According to PBEsol, a random distribution of Zr on the Cu sublattice of cubic Cu (Fm-3m) (concentration of 2.9 per 100 host sites) has a density of 9.20 g/cm³ and a volume change from the perfect crystal with as many sites (uncertain by 0.5 points or more) of 3.1 %.
According to a mean-field microkinetic model on r²SCAN+rVV10//rev-vdW-DF2 (worse than guessing on published processes), TiI4→SiH4→H2 thermal ALD of TiSi2 on Si/Ti-terminated C54 TiSi2(131) (a < b < c) (doses: 10 Pa for 2 s then 100 Pa for 10 s then 100 Pa for 10 s, with 5 s purges) (remark: this model missed its lab check; some by-products' volatility is assumed; saturation is unsure, as dense layers rebuild the surface; self-limited growth) has a net Si growth per cycle (400 °C) of 2.8 atoms/nm² and a net Ti growth per cycle (400 °C) of 1.4 atoms/nm².
At the one-shot HSE06 on r²SCAN+rVV10 orbitals and geometries level, a substrate-free ZrO2 film 8 cation layers thick, cut parallel to the (112) plane of the tetragonal P42/nmc crystal (reference cell for hkl: 3.6 × 3.6 × 5.2 Å, O → NH substitutions per face: 1 per 37 Å²) (remark: not checked against measurements; the bare film is only metastable; sensitive to the arrangement of H) shows a change in ionisation energy from the bare film (from the bulk band edge, mean of both faces) of -0.56 eV.
According to r2SCAN, an O atom (bonded to 3 In and 1 Zn; 2.86 Å from the defect) at interstitial H (charge -1; as H on metal; nearest metals In at 1.8 Å, Zn at 2.0 Å, Ga at 2.7 Å, In at 2.8 Å and Zn at 2.9 Å) in a-In–Ga–Zn–O with cation ratio In:Ga:Zn = 3:1:2 (remark: not checked against measurements; a learned potential made the glass; usually not the lowest form at this charge; includes a lasting rearrangement of the glass; without the cell's charged background, about 0.2 eV higher per unit of positive charge; with the core hole its sign may differ) has an initial-state O 1s binding-energy shift (relative to its element's mean in the defect-free film) of 0.07 eV and an initial-state O 1s binding-energy shift (relative to the same atom without the defect) of 0.07 eV.
At the rev-vdW-DF2 level, the reaction Al(EtCp)(CH3)2* → Al(EtCp)(CH3)* + CH3* on Al/Ru-terminated RuAl(110) shows a Al-C distance in the transition state (breaking bond) of 2.38 Å, a magnitude of the transition state's imaginary frequency (rigid slab) of 67 cm-1, a net Bader charge on the adsorbate in the transition state of -0.26 e and a zero-point correction to the forward barrier of 0.01 eV.
According to DD-r²SCAN, a titanium–vacancy defect pair (TiSi–VC) in 4H-SiC (P6_3mc) (most favourable atomic arrangement for each defect charge) (remark: not checked against measurements) has a relaxation volume (charge +2, Fermi level at the valence band top) of 1.6 Å³, a relaxation volume (charge +2, Fermi level at the conduction band bottom) of 2.6 Å³, a slope of the formation energy with tensile biaxial strain in the (001) plane (charge +2, Fermi level at the valence band top) of -160 meV/%, a slope of the formation energy with tensile strain under uniaxial stress along [100] (charge +2, Fermi level at the valence band top, minimum over orientations) of -82 meV/% and a slope of the formation energy with tensile strain under uniaxial stress along [100] (charge +2, Fermi level at the valence band top, maximum over orientations) of -27 meV/%.
According to PBE0-D3(BJ)/SMD//B3LYP-D4, the aqueous-phase reaction of F⁻ with SiH(SiH3)2-SiH3 (Si cluster model) that breaks the Si-Si bond (3 additional explicit water molecules, 1 M etchant, associative mechanism) (remark: this method missed its lab check) has a Gibbs energy barrier at 25 °C (largest rise from the reactants or any minimum reached first) of 120.0 kJ/mol and a log10 of the Eyring rate per bond in s⁻¹ (25 °C, 1 mol/L of etchant) of -8.2.
According to PBEsol, the band of the Si-N stretch of NH2 bonded to Si (one mode per cell) at the reacting site after the step NH3(g) → NH2* + H* (at the two atoms of one dimer (bare Si and bare Si)) on adsorbate-free Si(001)-(2x1) (supercell cross-section 2.4 nm²) (remark: not checked against measurements; the product may have lower forms) has an infrared intensity (per cell, field normal to the surface) of 12 km/mol.
At the RPBE level, a lone Nb adatom on stepped Pd(111) at the B step (triangular microfacet) (remark: the same calculation in r2SCAN+rVV10 missed its lab check on metal adatoms; the adatom is metastable, as it's lower once it enters or rearranges the surface; the slab's magnetism may be an artefact) shows an adsorption energy at the step's foot, from the free atom (negative if bound) of -6.868 eV.
According to PBEsol, the band of the Al-O stretch of OH bonded to two Al (mixed with the antisymmetric Si-C stretch of CH3 bonded to Si; 2 modes per cell) at the reacting site before the step O-H* + O-SiMe2(NMe2)* → (O)2SiMe2* + HNMe2 (earlier: SiMe2(NMe2)2 binds at O-H and loses NMe2 as HNMe2) on hydroxylated α-Al2O3(0001), with 15.3 bridging OH per nm² (1.4 nm² cell) (remark: not checked against measurements) has an infrared intensity (per cell, field normal to the surface) of 29 km/mol.
At the r2SCAN level, cobalt interstitial in amorphous Ge2As3Se5 (net charge -1, mean of per-cell minimum-energy sites) (remark: this method missed its lab check; a learned potential made the glass; the guest binds to a flaw of the glass in some cells) shows a distance from Co to its nearest atom of 2.38 Å.
At the r²SCAN-D4//ωB97X-D3(BJ) level, the reactant complex of the gas-phase ligand exchange PtH2(CH3)Cp + AlH3 → PtH3Cp + AlH2(CH3) (total electron spin 0) (remark: not checked against measurements) shows an enthalpy at 298 K relative to the separated reactants of -57.3 kJ/mol.